First-principles data

According to rVV10, Ga2TeS (P63mc) (at 2 GPa) has a volume of 25.5 Å³/atom.
At the DFT (PBEsol) level, Au3Zn2Al (Cmmm) shows a volume of 15.5 Å³/atom.
According to PET-OMAD-S (machine-learned potential), Sr2AuAs (Fm-3m) has a volume of 26.5 Å³/atom.
According to HSE06+D3(BJ), Nb2S3O (Pm) has a volume of 17.4 Å³/atom.
At the HSE06+D3(BJ) level, Hf2ZrS4Te2 (P3m1) (at 2 GPa) shows a volume of 22.5 Å³/atom.
At the r2SCAN+D3(BJ)-ATM level, MoSi2-type Au2Al (+1.6% uniaxial strain along [110]) shows a volume of 16.3 Å³/atom.
According to HSE06 hybrid DFT, Cu2Ga3 (P-3m1) (+2.25% uniaxial strain along [0001]) has a volume of 15.6 Å³/atom.
At the HISS level, Ca4Pd (Pm-3m) shows a volume of 38.3 Å³/atom.